DFT results

BaSrSiO<sub>4</sub> (011) surface (P2<sub>1</sub>/m)
functional: DFT-r2SCAN
γ<sub>surf</sub>: 0.7 J/m²

HfTiRu<sub>2</sub> (102) surface (P4/mmm)
functional: DFT-r2SCAN
γ<sub>surf</sub>: 2.6 J/m²

Sr<sub>2</sub>Zn<sub>3</sub>Si (Fmmm)
functional: DFT-r2SCAN
cell volume per atom: 24 Å³/atom

Ga<sub>2</sub>TiO<sub>5</sub> (Cmcm)
functional: AFQMC on the volume (with the RPA's size correction)
AFQMC bulk modulus: 178.1 GPa
AFQMC atomic volume: 11.04 Å³/atom
AFQMC volume correction: -0.5 %

Co<sub>4</sub>GaGe<sub>3</sub> (R3)
functional: DFT-r2SCAN
density: 8.88 g cm⁻³
energy above the convex hull of competing phases: 39 meV atom⁻¹
cohesive energy per atom: 4.24 eV/atom
N(E<sub>F</sub>): 0.19 per eV per atom

Sc<sub>3</sub>GaC (Pm-3m)
functional: DFT-r2SCAN
cell volume per atom: 18 Å³/atom

WMoO4 (P21)
functional: HSEsol
formation energy: -2.0 eV/atom

MoIr<sub>7</sub> (Fm-3m)
functional: DFT-r2SCAN
cell volume per atom: 14 Å³/atom

chalcopyrite LiAlTe<sub>2</sub>
functional: derived from diffusion Monte Carlo on cohesion (with LDA's fixed nodes) and from the RPA on formation and cohesion (on r2SCAN's orbitals)
amount by which the random phase approximation underestimates the cohesive energy: 0.23 eV/atom

Mg<sub>2</sub>VO<sub>3</sub> (P-3m1)
functional: r2SCAN+U
maximum local magnetic moment: 2.18 Bohr magnetons
volume magnetization μ<sub>0M</sub>: 0.00 T
energetic preference for ferromagnetism over the lowest-lying alternative ordering: -272 meV per magnetic atom

Ti<sub>5</sub>SnSb<sub>2</sub> (101) surface (I4/mcm)
functional: DFT-r2SCAN
γ<sub>surf</sub>: 1.2 J/m²

Fe<sub>3</sub>Al<sub>8</sub> (C2/c)
functional: r2SCAN+DMFT at 600 K with a fixed double counting
magnetic-ion contribution to the states at the poorer edge of the DMFT gap (0 if there is no gap or a wide band sets it): 0.00 %
site-averaged persistent magnetic moment μ_Fe in DMFT: 0.14 Bohr magnetons

double perovskite Sr<sub>2</sub>EuSbO<sub>6</sub>
functional: DFT-r2SCAN
incompressibility: 138 GPa

Co<sub>3</sub>MnO<sub>8</sub> (P6<sub>3</sub>mc)
functional: r2SCAN+U
maximum local magnetic moment: 2.63 Bohr magnetons
volume magnetization μ<sub>0M</sub>: 0.00 T

Sr5Bi2Te2S6 (P-3m1)
functional: DFT-HSE06
theoretical band gap E<sub>g</sub>: 1.6 eV

half-Heusler MnPtSn (F-43m)
functional: DFT-r2SCAN
modulus of rigidity (G): 30.6 GPa
tensile modulus: 84 GPa